Simulation summary

formula, system, functional, shortest B–Hf distance among the neighbors of B and of its initial site [angstrom], k_stretch(B–Hf) for the Hf closest to B among those adjacent to it or to its initial site [eV/Å²], B–O distance (4th nearest O among the neighbors of B and of its original site) [angstrom], longitudinal spring constant between boron and its 4th nearest oxygen atom among the neighbors of its relaxed and initial positions [eV/Å²], B–O distance (5th nearest O among the neighbors of B and of its original site) [angstrom], longitudinal spring constant between boron and its 5th nearest oxygen atom among the neighbors of its relaxed and initial positions [eV/Å²]
baddeleyite-type hafnia, "B substituting for Hf (B_Hf), net charge -1, off-centre B in the optimised geometry, akin to an interstitial with an adjacent vacancy", PBEsol, 2.53, 7.5, 2.58, -0.9, 3.10, -0.9